Computed values

RPBE predicts that a Cl interstitial defect in Al$_{3}$Zr (zirconium trialuminide) (space group I4/mmm, #139) (ZrAl3 prototype, tI16) (remark: not checked against measurements; a host atom left its site as it relaxed) has a defect formation energy relative to the lowest-energy Cl site at the Al-rich limit where a native defect becomes spontaneous of 3.04 eV, a defect formation energy relative to the lowest-energy Cl site at the Zr-rich limit where a native defect becomes spontaneous of 1.81 eV and a formation energy relative to the most stable Cl site, at the midpoint of the chemical potential range of 1.82 eV.

LAK on r²SCAN geometries gives β-Ga2O3 (C2/m) with Tl on 8.33% of the Ga sites (3.2×10²¹ cm⁻³) (periodic array of neutral dopants, site beside 6 O, at the undoped r2SCAN lattice, site symmetry m, no spin-orbit coupling) (remark: not checked against measurements) an energy shift of the top of the valence band on doping, with the cores of the host atoms lined up of -0.008 eV, a band-unfolding weight of the VBM state of 77 %, a fraction of the valence band edge state on thallium of 2.1 %, a CBM shift upon doping, with host-core alignment of -0.308 eV, a conduction-band-edge spectral weight after doping of 93 % and a Tl character of the CBM of 17 %.

LAK on r²SCAN geometries gives a Zn atom (bonded to 3 O; 3.14 Å from the defect) at an O vacancy (charge +2; the missing O was bonded to 2 Ga and 1 Zn; nearest metals Zn at 2.8 Å, Ga at 3.0 Å, Ga at 3.1 Å, Ga at 3.1 Å and Zn at 3.1 Å) in low-density non-crystalline InGaZnO$_{4}$ (mass density 5.24 g/cm³) (remark: such values missed their lab check; a learned potential made the glass; includes a lasting rearrangement of the glass) a QCC C_Q for Zn-67 of 45.4 MHz.

r²SCAN on r²SCAN+rVV10 geometries gives a free-standing (101) film of 12 cation layers cut from polar orthorhombic (Pca21) Hf0.5Zr0.5O2 (polar axis c, Hf and Zr in alternate planes, with 1 × (OH⁻ added on the positive face and H⁺ added on the negative face) per 37 Å² cell) (remark: not checked against measurements) a γ$_{surf}$ (mean of both faces, relative to the crystal and free H2O at 0 K) of 1.26 J/m2, a total energy referenced to the bulk monoclinic (P21/c) crystal and isolated H$_{2}$O molecules at T = 0 K of 296.2 meV per cation, an E$_{rel}$ of the parent crystal (reference: bulk monoclinic P21/c) of 54.6 meV per cation and a reaction energy relative to the bare film per pair of charges added to the surfaces, with uptake of H$_{2}$O (negative if favorable) of -3.662 eV.

HSE06 on r²SCAN geometries predicts that a Zn atom (bonded to 5 O; to 4 O without the defect; 2.52 Å from the defect) at interstitial H (charge -1; as a hydroxyl; nearest metals Zn at 2.5 Å, In at 2.7 Å, Ga at 2.7 Å, Ga at 2.9 Å and Ga at 3.0 Å) in amorphous 2:1:2 indium-gallium-zinc oxide (remark: such values missed their lab check; a learned potential made the glass; it may ionize in a larger cell; metals trap two of the electrons, and in HSE06 such forms are almost never as stable as charge +1; includes a lasting rearrangement of the glass) has a QCC C_Q for Zn-67 of -17.2 MHz.

ωB97M-V//r²SCAN+rVV10 predicts that the reaction HfCl4 → HfCl3* + Cl* at a full inhibitor layer of (dimethylamino)trimethylsilane (bound by SiMe3(NMe2) → SiC3H9* + C2H6N*; 0.8 per nm²) on bare amorphous HfO2 (1.19 nm² cell) (remark: not checked against measurements; one patch of a glass that a learned potential made) has a reaction energy from the separated reactants to the adsorbed products of -3.75 eV.

RPBE predicts that the (21$\bar{3}$3) TB in h.c.p. Re (remark: the same calculation in r2SCAN missed its lab check) has a GB energy of 1.451 J/m2.

r²SCAN+rVV10 predicts that Zn(iPr)2 adsorbed on bare Cu(111) (molecular adsorption, coverage 0.67 nm⁻²) (remark: at best metastable, as a reacted form is lower in r2SCAN+rVV10) has a distortion energy of the surface on adsorption of 0.10 eV, a distortion energy of the adsorbate, E$_{dist}$,ads of 0.79 eV, an interaction energy of the deformed adsorbate and surface of -2.37 eV and an adsorption energy contribution from nonlocal vdW correlation of -0.68 eV.

r2SCAN gives Rh on Ta's site in amorphous Ir45Ta55 (mean over sites) (remark: not checked against measurements; a learned potential made the glass; only 2 sites gave a value) a ΔE$_{sub}$, reference: bulk Rh, bulk Ta of -0.39 eV.

r²SCAN+rVV10//rev-vdW-DF2 gives adsorbed Mo(NH$_{3}$)F$_{3}$ on β-phase Mo$_{2}$N(001) with a mixed Mo–N termination (remark: the same calculation in rev-vdW-DF2 missed its lab check) a ΔE$_{f}$ [Mo(s), HF(g), NH$_{3}$(g), H$_{2}$(g) reference] of -5.07 eV.

r²SCAN+rVV10 gives the reaction N-H* + SiMe3(NMe2) → N-SiMe3* + HNMe2 (first ligand exchange) on amorphous Si3N4 with 4.3 NH2 and 4.3 NH per nm² (1.16 nm² surface cell) (remark: not checked against measurements; one patch of a glass that a learned potential made) a precursor-state adsorption energy before reaction (negative = bound) of -0.68 eV and a reaction energy at the most stable site found, from separated reactants to separated products of -0.55 eV.

RPBE gives CoSi2 (space group Fm-3m) (fluorite-type structure, in uniaxial strain normal to (100), lateral lattice held) (remark: past the first instability in r2SCAN) a true tensile stress σ at ε = 27% of 27.0 GPa, a true tensile stress σ at ε = 30% of 28.2 GPa, a true tensile stress σ at ε = 33% of 29.2 GPa, a true tensile stress σ at ε = 36% of 30.2 GPa, a true tensile stress σ at ε = 39% of 30.8 GPa and a true tensile stress σ at ε = 42% of 31.3 GPa.

PBEsol ΔSCF on r²SCAN+rVV10 geometries predicts that an O atom (in CHO2; bonded to H and C) of reacted HCOOH (split into CHO2 (on Al and Ru) and H (on Ru)) on clean (110)-oriented RuAl surface (areal coverage of 1.00 per square nanometer) (remark: its lab check passed, but had no case like this; other products may be lower) has an O 1s BE (vs. E$_{F}$, one-point calibration to experiment) of 532.80 eV.

scalar-relativistic LDA predicts that an isolated pair of neutral Sc and Rb atoms (lowest electronic state found, head-on collision, by centre-of-mass energy) (remark: not checked against measurements) has an apsis of the collision at 1000 eV of 0.554 Å and an apsis of the collision at 3000 eV of 0.3825 Å.

r²SCAN+rVV10//rev-vdW-DF2 predicts that cyclo[C(C)CCHCHCH]_ad → CCHCHCHCC_ad on the (211) surface of Ir (remark: the same calculation in rev-vdW-DF2 missed its lab check) has an activation energy from the adsorbed reactant of 1.24 eV.

detailed balance with unit sticking on rev-vdW-DF2 gives BCl$_{3}$/Ru(0001) (remark: this method missed its lab check on binding energies) a log10 k$_{des}$ (s⁻¹) at 200 °C of -0.9, a log10 k$_{des}$ (s⁻¹) at 300 °C of 2.0 and a log10 k$_{des}$ (s⁻¹) at 400 °C of 4.1.

r2SCAN predicts that vacancy-mediated Ti diffusion in MoSi$_{2}$ (molybdenum disilicide) (space group I4/mmm, #139) (on the Mo sublattice, in a pair with one Mo vacancy) (remark: this method missed its lab check; may not be converged with the cell's size; a structure wasn't relaxed in its final electronic state; an upper bound) has an activation energy for diffusion with a frozen-in vacancy concentration of 6.15 eV.

r2SCAN gives a B_Si substitutional defect at the Σ5 (310)[001] symmetric tilt GB in NiSi$_{2}$ (fluorite) (A = 0.92 nm² per solute) (remark: not checked against measurements; the fracture surfaces are metastable; the cut leaves faces that lie above the crystal's plain ones) a solute-induced change in the work of separation per solute atom in the Rice-Wang model, lowest-energy site on either fracture surface (negative = embrittling) of 0.00 eV, a change in work of separation per unit area (solute at its most stable site on either fracture surface) of 0.00 J/m2 and a fracture-surface segregation energy, lowest over the sites of both surfaces, relative to substitutional solute in bulk NiSi$_{2}$ (negative = attractive) of -0.98 eV.

LAK on r²SCAN geometries gives an H atom (neighbours Zn at 1.74 Å (which has 3 O), Zn at 1.85 Å (4 O), In at 2.04 Å (4 O); nearest O at 2.58 and 2.65 Å) at an O vacancy holding one H (charge 0; as H on metal; the missing O was bonded to 1 In and 2 Zn; nearest metals Zn at 1.8 Å, Zn at 2.0 Å, In at 2.1 Å, In at 3.2 Å and Zn at 3.3 Å) in a-InZnO (In:Zn = 1:2) (remark: a learned potential made the glass; it may ionize in a larger cell; this form is never the stable one in HSE06) a site-projected s spin magnetisation (PAW sphere) of 0.003 electrons.

harmonic transition-state theory on RPBE//rev-vdW-DF2 gives Ti(CH$_{3}$)Cl$_{2}$(ads) → TiCl$_{2}$(ads) + CH$_{3}$(ads) on C54-phase TiSi$_{2}$(111) with Si termination (remark: a pose that displaces a surface atom is lower) a log10(k$_{f}$/s⁻¹) at 200 °C of 13.0, a log10(k$_{f}$/s⁻¹) at 300 °C of 13.1 and a log10(k$_{f}$/s⁻¹) at 400 °C of 13.1.

PBE0-D3(BJ)//ωB97X-D3(BJ) predicts that gaseous ZnMe(iBu) (name: isobutyl(methyl)zinc) (remark: not checked against measurements) has an IE_ad of 8.14 eV.

PBE0-D3(BJ)//ωB97X-D3(BJ) predicts that the gas-phase dissociative electron attachment e⁻ + CoO(OH)2 → CoO(OH) + OH⁻ (remark: not checked against measurements; the double hybrid and the other functionals disagree) has a thermodynamic threshold (T = 0 K) of 0.56 eV.

PBEsol predicts that interstitial O at the Σ = 51 asymmetric grain boundary (1 $\bar{4}$ 0)/($\bar{1}$0 $\bar{2}$ 7) (48.9°) in bcc-Mo (number 76 of 121 candidate sites, most stable first, ranked by a machine-learned force field, solute areal density 0.81 nm⁻²) (remark: not checked against measurements; the solute changed the boundary's structure) has an impurity segregation energy from the most stable site in the molybdenum bulk (negative if the impurity is bound) of -1.52 eV.

binary-encounter-Bethe (BEB) theory on Hartree-Fock orbitals with an ωB97M-V threshold predicts that gaseous Si(NiPr2) (name: (diisopropylamido)silicon) (remark: not checked against measurements) has a total electron impact ionisation cross-section at 50 eV of 20.6 Å², a total electron impact ionisation cross-section at 70 eV of 21.6 Å², a total electron impact ionisation cross-section at 100 eV of 20.7 Å², a total electron impact ionisation cross-section at 200 eV of 16.2 Å², a total electron impact ionisation cross-section at 500 eV of 9.36 Å² and a total electron impact ionisation cross-section at 1000 eV of 5.64 Å².

r2SCAN gives Y-doped wurtzite Al$_{0.75}$Sc$_{0.25}$N with Y on 16.7% of cation sites ((0001) growth plane, 0% biaxial strain, disorder represented by a single quasi-random Al$_{28}$Sc$_{12}$Y$_{8}$N$_{48}$ supercell) (remark: the same calculation in r2SCAN+rVV10 missed its lab check) an ε$_{∞}$ perpendicular to c of 5.21 and a high-frequency relative permittivity ε$_{∞}$ along c of 5.40.

r²SCAN ΔSCF on r²SCAN+rVV10 geometries predicts that a surface O atom (bonded to Si, and to O of the adsorbate; 5.5 Å below the adsorbate-free surface's top heavy atom) beside adsorbed atomic O on α-cristobalite SiO$_{2}$(101) with OSiMe3 and OH coverages of 2.4 and 2.4 nm⁻² (areal coverage of 0.61 per square nanometer) (remark: its lab check passed, but had no case like this; one of several forms of this termination; at best metastable, as a reacted form is lower; a bond of the surface opens) has an O 1s core-level shift excluding final-state screening, relative to the same line of the substrate of 1.60 eV.

PBEsol gives Gd-doped wurtzite AlN with Gd on 8.33% of cation sites (zero pressure, one Al$_{44}$Gd$_{4}$N$_{48}$ SQS, single-domain state) (remark: not checked against measurements) a piezoelectric coefficient e$_{33}$ of 1.71 C/m², a piezoelectric coefficient e$_{31}$ of -0.67 C/m², a piezoelectric coefficient e$_{15}$ of -0.37 C/m² and a piezoelectric stress constant e$_{31}$,f of a clamped thin film of -1.30 C/m².

RPBE//rev-vdW-DF2 predicts that Cl loss from SiBr$_{2}$Cl* to give SiBr$_{2}$* and Cl* on the Si-terminated (210) facet of TiSi (axis convention b < c < a) has an activation energy from the adsorbed reactant of 0.18 eV.

ωB97M-V//ωB97X-D3(BJ) gives the oxidative addition Ir(acac)(cod)(g) + Si$_{2}$H$_{6}$(g) → Ir(SiH$_{3}$)$_{2}$(acac)(cod)(g) (acac: acetylacetonate, cod: 1,5-cyclooctadiene) (remark: this method missed its lab check on activation energies) an enthalpy of activation at 298 K (singlet pathway, from separated reactants) of 37.4 kJ mol⁻¹.

r2SCAN predicts that an O atom (bonded to 2 In and 1 Ga; 3.03 Å from the defect) at interstitial H (charge -1; as a hydroxyl; nearest metals Ga at 2.3 Å, Ga at 2.8 Å, In at 2.9 Å, Zn at 2.9 Å and In at 3.3 Å) in amorphous 2:2:1 indium-gallium-zinc oxide (remark: such values missed their lab check; a learned potential made the glass; metals trap two of the electrons, and in HSE06 such forms are almost never as stable as charge +1; includes a lasting rearrangement of the glass) has a ¹⁷O C_Q of 5.86 MHz and a η$_{Q}$ of 0.45.

r²SCAN+rVV10 gives the etch step (*Si)2(*SiH)GeF + HF(g) → (*Si)2GeF2 + *SiH2 (HF breaking the Ge-Si dimer bond; Ge in place of the reacting Si atom) on Si(100)(2×1)-H, one H atop each dimer atom (1.18 nm² surface cell) (remark: not checked against measurements) an adsorption energy of the unreacted molecule (negative = exothermic) of -0.48 eV and a reaction energy with the separated reactants as the zero of energy of -0.73 eV.

r²SCAN+rVV10 gives the reaction AlMe2(OiPr) → AlMe(OiPr)* + Me* (AlMe2(OiPr) = isopropoxodimethylaluminium) at a full inhibitor layer of butanethiol (bound by BuSH → C4H9* + S* + ½ H2; 2.7 per nm²) on clean (110) surface of tungsten (1.48 nm² supercell) (remark: not checked against measurements; the inhibitors move aside, over an unknown barrier) a reaction energy from the separated reactants to the adsorbed products of -0.91 eV.